Simulation summary

## Ge(110), with one H on each top Ge atom, etch step F2(g) → 2 F (together on the site's own Ge), with the surface's Ge-Ge and Ge-Ge parted, and Ge-Ge formed (the first reaction of F2 near the Ge-H end group's bond of (*Ge)(*GeH)2GeH), 1.36 nm² cell
r2SCAN+rVV10 results
ZPE correction to ΔE_rxn (product relative to separated reactants): 0.05 eV

## amorphous Zr2Al2O7, reaction Al-O + H2 → Al-H + H-O of one molecule with one Al-O bond, at one 1.81 Å bond picked for a low product, with the attacked Al bonded to 5 O, and the leaving O to 2 Al and 1 Zr at angles of 104° and 136° to the bond
r2SCAN+rVV10 results
remark: a learned potential made the glass; other bonds change too; the attacked bond doesn't fully break
ZPE correction to the reaction energy (from the gas-phase molecule and pristine glass): 0.27 eV